Computed values

crystal, space group, case, theory, remark, result
Cd2PI, R3m, -0.5% biaxial strain in the (0001) plane, PBE+D3(BJ), -, a-axis lattice constant 4.348 angstrom; cell parameter along the c axis 22.65 angstrom; crystallographic density D_x 5.141 g cm⁻³; average nearest-neighbour interatomic distance 2.600 angstrom; d_min(Cd–first shell) 2.452 angstrom; longest Cd–X distance (X = first-shell neighbor) 2.514 angstrom
Ta₂NaKS₆, P4/mmm, external pressure of 8 GPa, PBEsol, -, volume 20.4 Å³ per atom
AlBiO₃, R3m, (0001)-plane biaxial strain: +2.4%, r2SCAN, -, computed minimum direct band gap 3.556 eV
ReW₃O₁₂, Im3̄m, -, PET-OMAD-S (machine-learned potential), -, lowest q = 0 optical phonon frequency ν_opt (minus sign if imaginary) -48.40 cm-1
CuGaRbAs₂, P4̄m2, -, PBE, doubtful: it includes the strain energy of another functional's geometry, formation energy per atom -0.17 eV/atom
GaAlN2, Pmn21, -, PBE, -, bulk elastic modulus 183 GPa
Zn₂TeSe, P4̄m2, (100)-plane biaxial strain: -0.5%, PBE, -, volume 26.3 Å³ per atom
dhcp Al, P6₃/mmc, (0001)-plane biaxial strain: +2%, PBE, -, strain perpendicular to the (0001) plane -1.391 %
HfZr₂SiO₈, I4̄, -, MACE-MPA-0+D3(BJ) (machine-learned potential), -, Hill shear modulus 32.06 GPa; isotropic Young's modulus in the Voigt–Reuss–Hill (VRH) scheme 91.61 GPa; single-crystal elastic constant C11 330.6 GPa; single-crystal elastic constant C12 223.3 GPa; single-crystal elastic constant C13 129.1 GPa; single-crystal elastic constant C33 320.1 GPa
Al₇CoTi₄, Pmmm, -, PET-OMat-S (machine-learned potential), not the ground state, volume 15.4 Å³ per atom
H₂MnO₂, -, 2D slab, r2SCAN, -, lowest q = 0 optical phonon frequency ν_opt (minus sign if imaginary) 226.4 cm-1
TiZrO₄, P4̄m2, -, PET-OMAD-S (machine-learned potential), -, volume 10.4 Å³ per atom